DFT results

Formula & Space group & Case & Method & Remark & Result \\
\hline
a-HfO₂ and a-SiO₂ between two TiN(001) electrodes (+1.7 O/nm²) & - & C on O's site (2.1 Å into the amorphous HfO2 from the electrode's outer plane; nearest its centre are C at 0.0 Å, Ti at 1.9 Å and Hf at 2.0 Å) in a stack & PBEsol on r2SCAN geometries & atoms' shifts narrowly missed their lab check; one small model of the interface; includes a wider rearrangement of the stack & initial-state N 1s binding-energy shift caused by the defect (one atom 2.9 Å from the defect's centre, the higher in value of 2 sorts there) -0.08 eV; initial-state O 1s binding-energy shift caused by the defect (mean over 2 atoms 3.0 Å from the defect's centre) -0.08 eV; initial-state N 1s binding-energy shift caused by the defect (one atom 3.1 Å from the defect's centre, the lower in value of 2 sorts there) -0.18 eV; initial-state N 1s binding-energy shift caused by the defect (one atom 3.1 Å from the defect's centre, the higher in value of 2 sorts there) -0.12 eV; initial-state O 1s binding-energy shift caused by the defect (one atom 3.2 Å from the defect's centre) -0.11 eV; initial-state O 1s binding-energy shift caused by the defect (one atom 3.3 Å from the defect's centre) -0.11 eV \\
H-covered Si(001)-(2×1) with unrebonded SB step edges, apart from the reacting sites & - & reaction SiH2(g) → SiH2* (addition to dangling bonds; the Si atom bridges the two sites) at two neighbouring atoms of a step's edge (bare Si and bare Si), surface supercell of 4.73 nm² & r2SCAN+rVV10 & this method missed its lab check on barriers; a barrierless path may exist; a spin crossing wasn't calculated & reverse barrier 1.32 eV \\
single N atom interacting with a free-standing graphene sheet with one C vacancy & - & - & HSE06-D3(BJ) on r2SCAN+rVV10 geometries & barely checked against measurements & binding energy (at its deepest site, against the free atom, positive if bound) 12.08 eV; energy relative to ½ N2 (at its deepest site) -7.21 eV; energy relative to an adatom on the pristine sheet (at its deepest site) -11.67 eV \\
CuAu-I Ga₀.₅Al₀.₅As & - & barium on the gallium site, ordered structure, atoms exchanged with the bulk elements & HSE06 & not checked against measurements & formation energy with Fermi level in mid gap 1.55 eV; most stable charge with Fermi level in mid gap -1 e; formation energy with Fermi level at valence band top (charge 0) 1.81 eV; formation energy with Fermi level at valence band top (charge -1) 2.47 eV \\
H₂O + SiH(SiH₃)₂(OSiH₃) → Si(OH)(SiH₃)₂(OSiH₃) + H₂ (in water) & - & non-ionized species at 1 mol·L⁻¹ in pure water, solvent not modeled explicitly & PBE0-D3(BJ)/SMD//B3LYP-D4 & checked against only a few measurements & Gibbs energy of reaction at 25 °C -65.1 kJ/mol \\
CSi & P6₃mc, No. 186 & Zr substituting for Si at the (0001) single Shockley-type stacking fault, (3,1) in Zhdanov notation,, 4H, Zhdanov notation read toward the Si face, charge state 0, relative to the same defect on the bulk cubic site & PBEsol on rescaled r2SCAN geometries (VASP) & not checked against measurements & site energy (0.9 Å from the fault's middle towards the anion face, in cubic stacking) 0.190 eV; site energy (1.6 Å from the fault's middle towards the cation face, in hexagonal stacking) 0.190 eV; site energy (4.1 Å from the fault's middle towards the cation face, in hexagonal stacking) 0.001 eV \\
the aqueous oxidation of the Si-Si bond of Si(OH)3-SiH3 (a cluster model of silicon) by H2O2 & - & 6 further explicit waters, etchant at 1 mol/L, multistep oxidation & ωB97M-V/C-PCM//B3LYP-D4 & this method missed its lab check & Gibbs energy of the reactant complex relative to the separated reactants (25 °C) 13.5 kJ/mol; Gibbs energy of the intermediate relative to the separated reactants (adduct, 25 °C) 72.3 kJ/mol; Gibbs energy of the second transition state relative to the separated reactants (Si-O forms, Si-Si breaks, O-O breaks and 2 H transfers, 25 °C) 99.1 kJ/mol; Gibbs energy of the product complex relative to the separated reactants (25 °C) -543.2 kJ/mol \\
Cu₂O & Pn-3m, No. 224 & hydrogen interstitial defect, most stable configuration of each charge state & HSEsol & the supercell may bias an open shell's anisotropy; not checked against measurements & lowest principal value of the elastic dipole (positive if it expands the crystal) (charge 0) 1.1 eV; middle principal value of the elastic dipole (positive if it expands the crystal) (charge 0) 1.1 eV; highest principal value of the elastic dipole (positive if it expands the crystal) (charge 0) 2.9 eV \\
amorphous Ga-Zn oxide (Ga:Zn = 1:2) & - & O atom (bonded to 1 Ga and 3 Zn; 3.18 Å from the defect) at an O vacancy holding one H (charge -1; as H on metal; the missing O was bonded to 2 Ga and 2 Zn; nearest metals Ga at 1.8 Å, Zn at 2.6 Å, Zn at 2.8 Å, Zn at 3.3 Å and Zn at 3.4 Å) & HSE06 on r2SCAN geometries & such values missed their lab check; a learned potential made the glass; metals trap two of the electrons, and in HSE06 such forms are almost never as stable as charge +1; includes a lasting rearrangement of the glass & quadrupole coupling C_Q of ¹⁷O 2.68 MHz \\
wurtzite AlN co-doped with Sr (4.17% of cation sites) and Si (4.17% of cation sites) & - & σ = 0, single SQS configuration, Al₄₄Sr₂Si₂N₄₈ & LDA & - & longitudinal sound speed along c at open circuit 10.46 km/s \\
CH₂C(a) → CHC(a) + H(a) on the Ir(111) surface with a preadsorbed oxygen density of 7.8 atoms/nm² & - & A = 1.03 nm² & harmonic transition-state theory on optB88-vdW//rev-vdW-DF2 & the same calculation in rev-vdW-DF2 missed its lab check on clean surfaces' barriers & log10 of the forward rate constant in s⁻¹ (200 °C) -5.9; log10 of the forward rate constant in s⁻¹ (300 °C) -2.4; log10 of the forward rate constant in s⁻¹ (400 °C) 0.0; log10 of the backward rate constant in s⁻¹ (300 °C, per site at unit coverages) 7.7 \\
gas-phase dissociation MoCp(allyl)(CO) → Mo(allyl)(CO) + Cp & - & - & r2SCAN-D4//ωB97X-D3(BJ) & not checked against measurements; a ground state's spin is unsure & bond dissociation energy at 0 K 4.29 eV \\
pristine TiN(100) & - & reaction MoOCl4 → MoOCl3* + Cl* at a full inhibitor layer of pyridine (bound by pyridine → C5H4N* + ½ H2; 4.5 per nm²), 1.78 nm² supercell, gas pressure 10 Pa & transition-state theory on rev-vdW-DF2//r2SCAN+rVV10 & not checked against measurements; a product has no bond to the surface, and might desorb; each molecule is taken to wait as the bound ion; its electronic state is in doubt; the adsorbed precursor is ionized, so this holds only at about one per cell; the product can fall back, so it assumes a further step that takes 1 s; with estimated vibrations & log10 of the net rate per site in s⁻¹, ignoring competing reactions (250 °C) -4.3; log10 of the net rate per site in s⁻¹, ignoring competing reactions (400 °C) -3.7; log10 of the net rate per site in s⁻¹, ignoring competing reactions (550 °C) -3.5 \\
lone Rh atom on a free-standing graphene membrane with a 21.8° tilt grain boundary consisting of pentagons and heptagons & - & - & r2SCAN+rVV10 & not checked against measurements & barrier to pass through the sheet from where it lands 5.42 eV \\
an isolated pair of neutral Be and Tl atoms & - & lowest electronic state found & scalar-relativistic r2SCAN & - & highest occupied orbital energy (0.15 Å apart) -5.90 eV; highest occupied orbital energy (0.2 Å apart) -5.86 eV; highest occupied orbital energy (0.25 Å apart) -5.78 eV; highest occupied orbital energy (0.3 Å apart) -5.54 eV; highest occupied orbital energy (0.35 Å apart) -5.29 eV; highest occupied orbital energy (0.4 Å apart) -5.16 eV \\
(Mg, O)-codoped zb-Al₀.₆₇Sc₀.₃₃N (Mg on 2.08% of cation sites, O on 2.08% of anion sites) & - & σ = 0, single SQS configuration, Al₃₁Sc₁₆MgN₄₇O & PBEsol & not checked against measurements & lattice constant a 4.537 Å \\
monoclinic Ga₂O₃ & - & nitrogen–vacancy defect pair (N_O–v_Ga), charge +3, at a 4-fold site of Ga and a 3-fold site of O, C1 but nearly Cs symmetry, local vibrational mode: the highest of 3 & r2SCAN & the defect's name may not fit its relaxed structure & share of the mode's kinetic energy (on the defect's N) 0.74; share of the mode's kinetic energy (on an O 1.34 Å from the defect's N, the highest in share of 3 such) 0.12; share of the mode's kinetic energy (on an O 1.34 Å from the defect's N, the 2nd highest in share of 3 such) 0.09; share of the mode's kinetic energy (on an O 1.34 Å from the defect's N, the 3rd highest in share of 3 such) 0.02 \\
free pair of neutral neon and indium atoms & - & lowest electronic state found, relative to the separated-atom limit & scalar-relativistic r2SCAN & not checked against measurements & interaction energy (0.2 Å apart) 8996.5 eV; interaction energy (0.25 Å apart) 5533.8 eV; interaction energy (0.3 Å apart) 3635.9 eV; interaction energy (0.35 Å apart) 2530.2 eV; interaction energy (0.4 Å apart) 1822.5 eV; interaction energy (0.45 Å apart) 1324.9 eV \\
the gas-phase reaction Al(Me-amd)Cl2 → AlCl2 + Me-amd & - & Me-amd: N,N'-dimethylacetamidinate & ωB97M-V//PBE0-D3(BJ) in PySCF & not checked against measurements & reaction enthalpy at 298 K 521.5 kJ/mol \\
bare rutile SnO2(110) & - & ordered monolayer of the thiol C12H26S (R-SH → RS* + H*, R = dodecyl, H* on a surface anion), 3.11 molecules/nm², 2 per cell & rev-vdW-DF2 & this kind of calculation missed its lab check; sensitive to the slab's thickness & monolayer thickness (from the uncoated surface's top atom to the molecules', not counting H) 9.7 Å \\
initially bare Mo(110), after adsorbing 10.7 Br per nm² & - & 0.84 nm² cell & rev-vdW-DF2//r2SCAN+rVV10 & r2SCAN+rVV10 missed its lab check on level shifts & work function 5.13 eV; change in work function from the unmodified surface 0.35 eV \\
reaction W(CO)* → W* + CO* on Si-terminated tetragonal WSi₂(112) & - & - & rev-vdW-DF2 & this method missed its lab check; the top lies below the separated reactants or products & activation barrier from the adsorbed reactant 1.24 eV \\
wurtzite Al₀.₇₅Sc₀.₂₅N(0001) film sandwiched between C-terminated TaC(111) electrodes under short-circuit conditions & - & 8 cation layers thick, ordered alloy with minority cations in zigzag chains, rock-salt TaC strained to match the film, abrupt interfaces, single domain & r2SCAN+rVV10 & not checked against measurements & out-of-plane zero-field polarization of the structure in the film's middle (counted from the layered hexagonal structure) 120.2 μC/cm²; electric displacement field in the film's middle 122.2 μC/cm²; out-of-plane strain in the film's middle (relative to the bulk at the same in-plane lattice) 0.3 %; mean out-of-plane polar cation-anion offset in the bulk 0.55 Å \\
NO adsorbed on the Rh(111) surface & - & - & detailed balance with unit sticking on r2SCAN+rVV10//rev-vdW-DF2 & the same calculation in rev-vdW-DF2 missed its lab check on binding energies; the slab's lower magnetic state isn't used & log10 of the desorption rate constant in s⁻¹ (200 °C) -12.0; log10 of the desorption rate constant in s⁻¹ (300 °C) -7.0; log10 of the desorption rate constant in s⁻¹ (400 °C) -3.5 \\